Computed values

crystal, symmetry, method, result
MnPd₃O₈, "R3̄m, #166", r2SCAN meta-GGA, mean spins with what they induce (Mn) 3 μB
LaFeIn2, Cmcm, r2SCAN meta-GGA, mean spins with what they induce (Fe) 2.36 μB